[r²SCAN] SnHgCu2S3Te [Cm]: E_form = -0.33 eV per atom
[r2SCAN+SOC] ZnMg5Se2Te4 [P3m1]: E_form = -1.08 eV per atom
[PET-OMAD-S (machine-learned potential)] ZnCaBaCs2Se4 [Cm]: E_form = -1.39 eV per atom
[vdW-DF3-opt2] ordered Sc3Al0.5Ga0.5Si2 [C2/m]: E_form = -0.72 eV per atom
[r²SCAN] Ag2CuCoCa4N2 [I4/mmm]: E_form = -0.48 eV per atom
[WC] In3Ga2P2Bi3 [C2] (remark: doubtful: it includes the strain energy of another functional's geometry): E_form = -0.03 eV per atom
[SCAN] Ag5La [F-43m] (remark: doubtful: it includes the strain energy of another functional's geometry): E_form = -0.21 eV per atom
[LAK] RbNCO [R3m]: E_form = -1.13 eV per atom
[r2SCAN+D3(BJ)] CsScTe2 [P63/mmc]: E_form = -1.49 eV per atom
[r2SCAN+SOC] ordered Ga0.5Al1.5NAs [P3m1]: E_form = -0.47 eV per atom
[PBEsol] CuGaSeTe [I212121]: E_form = -0.32 eV per atom
[optB86b-vdW] ordered Sn0.5Si0.5O2 [Pnc2]: E_form = -2.24 eV per atom